Crystal  Space group  Functional  Result
Ag2BaInMg  I-4m2  GGA-PBEsol  C33 66.41 GPa; C44 20.85 GPa; Drude plasma energy ħω_p averaged over directions 4.788 eV; basal-plane Drude plasma energy ħω_p 5.188 eV; intraband plasma energy for polarisation parallel to the c axis 3.868 eV; ρ0λ averaged over transport directions 15.30 10⁻¹⁶ Ω m²
PtRhTi  P6_3/mmc  GGA-PBEsol  C33 405.1 GPa; C44 41.44 GPa; Drude plasma energy ħω_p averaged over directions 3.498 eV; basal-plane Drude plasma energy ħω_p 3.048 eV; intraband plasma energy for polarisation parallel to the c axis 4.258 eV; ρ0λ averaged over transport directions 13.73 10⁻¹⁶ Ω m²
C5Si3Zr2  I-4m2  GGA-PBEsol  C33 307.7 GPa; C44 10.66 GPa; VRH Poisson's ratio 0.399
AgTa2W2  I4/mmm  GGA-PBEsol  C33 213.0 GPa; C44 78.65 GPa; Drude plasma energy ħω_p averaged over directions 3.899 eV; basal-plane Drude plasma energy ħω_p 4.318 eV; intraband plasma energy for polarisation parallel to the c axis 2.882 eV; ρ0λ averaged over transport directions 11.55 10⁻¹⁶ Ω m²
Be2P4PbSi  I-4  GGA-PBEsol  C33 132.2 GPa; C44 64.20 GPa; VRH Poisson's ratio 0.237; longitudinal sound velocity vl (polycrystalline) 5.971 km s⁻¹; aggregate shear-wave velocity VS 3.507 km s⁻¹; θD from the mean sound velocity 438.8 K
InLu2OZr  P4/mmm  GGA-PBEsol  C33 140.7 GPa; C44 35.95 GPa; Drude plasma energy ħω_p averaged over directions 3.865 eV; basal-plane Drude plasma energy ħω_p 3.970 eV; intraband plasma energy for polarisation parallel to the c axis 3.646 eV; ρ0λ averaged over transport directions 15.13 10⁻¹⁶ Ω m²
SSeTe2Ti2  P3m1  rVV10  C33 44.70 GPa; C44 9.09 GPa; VRH Poisson's ratio 0.274
AsCsGaH  P3m1  GGA-PBEsol  C33 43.87 GPa; C44 23.44 GPa; VRH Poisson's ratio 0.240; longitudinal sound velocity vl (polycrystalline) 3.598 km s⁻¹; aggregate shear-wave velocity VS 2.105 km s⁻¹; θD from the mean sound velocity 241.7 K
In2P2Sr  R-3m  PBEsol+D3(BJ)  C33 108.0 GPa; C44 31.28 GPa; VRH Poisson's ratio 0.255; longitudinal sound velocity vl (polycrystalline) 4.631 km s⁻¹; aggregate shear-wave velocity VS 2.656 km s⁻¹; θD from the mean sound velocity 299.7 K
AlIn5Ni2Rh4  I4/mmm  GGA-PBEsol  C33 203.0 GPa; C44 83.53 GPa; VRH Poisson's ratio 0.339; longitudinal sound velocity vl (polycrystalline) 4.904 km s⁻¹; aggregate shear-wave velocity VS 2.420 km s⁻¹; θD from the mean sound velocity 325.7 K
CdHg3MgS5  R3m  GGA-PBEsol  C33 90.35 GPa; C44 14.14 GPa; VRH Poisson's ratio 0.374; longitudinal sound velocity vl (polycrystalline) 3.670 km s⁻¹; aggregate shear-wave velocity VS 1.647 km s⁻¹; θD from the mean sound velocity 190.0 K
Ru4CuAl5  P4/mmm  GGA-PBEsol  C33 316.9 GPa; C44 117.8 GPa; VRH Poisson's ratio 0.275; longitudinal sound velocity vl (polycrystalline) 6.635 km s⁻¹; aggregate shear-wave velocity VS 3.695 km s⁻¹; θD from the mean sound velocity 519.2 K
RuTa2Zr2  I4/mmm  GGA-PBEsol  C33 110.5 GPa; C44 78.41 GPa; Drude plasma energy ħω_p averaged over directions 4.636 eV; basal-plane Drude plasma energy ħω_p 5.275 eV; intraband plasma energy for polarisation parallel to the c axis 2.973 eV; ρ0λ averaged over transport directions 9.505 10⁻¹⁶ Ω m²
AlSSbSi  P3m1  rev-vdW-DF2  C33 24.68 GPa; C44 6.99 GPa; VRH Poisson's ratio 0.255
Ag5Pt  P-6m2  GGA-PBEsol  C33 236.8 GPa; C44 32.72 GPa; Drude plasma energy ħω_p averaged over directions 7.612 eV; basal-plane Drude plasma energy ħω_p 8.296 eV; intraband plasma energy for polarisation parallel to the c axis 6.014 eV; ρ0λ averaged over transport directions 9.168 10⁻¹⁶ Ω m²
AlAs3Sb2  P-3m1  GGA-PBEsol  C33 102.4 GPa; C44 58.77 GPa; Drude plasma energy ħω_p averaged over directions 6.532 eV; basal-plane Drude plasma energy ħω_p 6.324 eV; intraband plasma energy for polarisation parallel to the c axis 6.930 eV; ρ0λ averaged over transport directions 11.54 10⁻¹⁶ Ω m²
Br6CsInSr  P312  GGA-PBEsol  C33 9.87 GPa; C44 4.84 GPa; VRH Poisson's ratio 0.357; longitudinal sound velocity vl (polycrystalline) 2.060 km s⁻¹; aggregate shear-wave velocity VS 0.970 km s⁻¹; θD from the mean sound velocity 93.70 K
C2InO6Rb  R-3  GGA-PBEsol  C33 54.17 GPa; C44 16.20 GPa; VRH Poisson's ratio 0.312; longitudinal sound velocity vl (polycrystalline) 4.593 km s⁻¹; aggregate shear-wave velocity VS 2.401 km s⁻¹; θD from the mean sound velocity 331.4 K
In2LaNi4Y  P-6m2  GGA-PBEsol  C33 89.29 GPa; C44 38.17 GPa; VRH Poisson's ratio 0.322; longitudinal sound velocity vl (polycrystalline) 4.036 km s⁻¹; aggregate shear-wave velocity VS 2.069 km s⁻¹; θD from the mean sound velocity 262.8 K
BaCuFP  P4/nmm  HSE06 hybrid DFT  C33 91.70 GPa; C44 42.04 GPa; VRH Poisson's ratio 0.268; longitudinal sound velocity vl (polycrystalline) 4.527 km s⁻¹; aggregate shear-wave velocity VS 2.548 km s⁻¹; θD from the mean sound velocity 313.7 K
B2NP  P-4m2  GGA-PBEsol  C33 504.9 GPa; C44 248.6 GPa; VRH Poisson's ratio 0.146; HV (empirical estimate) 32.43 GPa; longitudinal sound velocity vl (polycrystalline) 12.71 km s⁻¹; aggregate shear-wave velocity VS 8.178 km s⁻¹
Cu4GaIn3O8  P-3m1  GGA-PBEsol  C33 372.7 GPa; C44 20.27 GPa; VRH Poisson's ratio 0.372; longitudinal sound velocity vl (polycrystalline) 5.474 km s⁻¹; aggregate shear-wave velocity VS 2.473 km s⁻¹; θD from the mean sound velocity 353.4 K
NbTe2Ti2  I4/mmm  r²SCAN+D3(BJ)  C33 64.20 GPa; C44 21.29 GPa; VRH Poisson's ratio 0.242
CaY2SnN  P4/mmm  GGA-PBEsol  C33 148.7 GPa; C44 59.80 GPa; Drude plasma energy ħω_p averaged over directions 3.170 eV; basal-plane Drude plasma energy ħω_p 3.207 eV; intraband plasma energy for polarisation parallel to the c axis 3.095 eV; ρ0λ averaged over transport directions 22.33 10⁻¹⁶ Ω m²
Al3PtTa2  R-3m  GGA-PBEsol  C33 399.0 GPa; C44 123.7 GPa; VRH Poisson's ratio 0.237; longitudinal sound velocity vl (polycrystalline) 5.547 km s⁻¹; aggregate shear-wave velocity VS 3.258 km s⁻¹; θD from the mean sound velocity 433.1 K
Mo8Pd  I4/mmm  r2SCAN meta-GGA  C33 423.3 GPa; C44 76.45 GPa; VRH Poisson's ratio 0.353; longitudinal sound velocity vl (polycrystalline) 5.936 km s⁻¹; aggregate shear-wave velocity VS 2.832 km s⁻¹; θD from the mean sound velocity 379.1 K
HfPS  P4/nmm  optB86b-vdW  C33 206.0 GPa; C44 69.78 GPa; VRH Poisson's ratio 0.309; longitudinal sound velocity vl (polycrystalline) 5.058 km s⁻¹; aggregate shear-wave velocity VS 2.658 km s⁻¹; θD from the mean sound velocity 347.9 K
HgAg2SiS4  I-42m  r2SCAN meta-GGA  C33 79.48 GPa; C44 18.90 GPa; VRH Poisson's ratio 0.380; longitudinal sound velocity vl (polycrystalline) 4.003 km s⁻¹; aggregate shear-wave velocity VS 1.761 km s⁻¹; θD from the mean sound velocity 210.0 K
NaO8W2Y  I-4  GGA-PBEsol  C33 129.0 GPa; C44 24.85 GPa; VRH Poisson's ratio 0.343; longitudinal sound velocity vl (polycrystalline) 4.232 km s⁻¹; aggregate shear-wave velocity VS 2.067 km s⁻¹; θD from the mean sound velocity 298.1 K
OsSi2  P4/mmm  HSE06 hybrid DFT  C33 488.2 GPa; C44 79.49 GPa; VRH Poisson's ratio 0.273; longitudinal sound velocity vl (polycrystalline) 6.203 km s⁻¹; aggregate shear-wave velocity VS 3.465 km s⁻¹; θD from the mean sound velocity 471.2 K
AuBaPb3  I4mm  AM05  C33 59.89 GPa; C44 9.24 GPa; VRH Poisson's ratio 0.401; longitudinal sound velocity vl (polycrystalline) 2.407 km s⁻¹; aggregate shear-wave velocity VS 0.979 km s⁻¹; θD from the mean sound velocity 104.3 K
Ag2Cu2SbSn  P4mm  GGA-PBEsol  C33 168.6 GPa; C44 28.28 GPa; VRH Poisson's ratio 0.354; longitudinal sound velocity vl (polycrystalline) 3.954 km s⁻¹; aggregate shear-wave velocity VS 1.880 km s⁻¹; θD from the mean sound velocity 241.5 K